According to RPBE//r²SCAN+rVV10, the etch step (*Si)SiH3 + *Si-H → *Si-*Si + SiH4(g), where the two that stay were already bonded before the step (SiH4 leaving, with a neighbour's H; once the site has reacted with 2 H2) on mono-H-terminated Si(100)-(2×1) (one H bonded to each dimer atom) (in-plane supercell area: 1.18 nm2) (remark: r2SCAN+rVV10 missed its lab check on barriers; a lower path may exist) has a forward activation energy of 1.73 eV and a reverse barrier from the adsorbed products of 0.42 eV.

At the HSE06-D3(BJ)//r²SCAN+rVV10 level, the reaction O-AlMe(OiPr)* + O → O-Al(OiPr)(CH2)* + OH (hydrogen abstraction by a radical; following O-H* + AlMe2(OiPr) → O-AlMe(OiPr)* + CH4; the grafted Al is bonded to one O and one OH of the surface) on α-cristobalite SiO2(101) with 4.9 single silanols per nm² (1.63 nm² cell) (remark: not checked against measurements; a lower path may exist) shows an Ea (relative to the adsorbed state) of 0.12 eV, a relative energy of the transition state (zero = separated reactants) of 0.08 eV, a reverse barrier from the adsorbed products of 0.33 eV and a max(Ej − Ei) over all states i and later states j of the reaction path, including the desorbed state of 0.18 eV.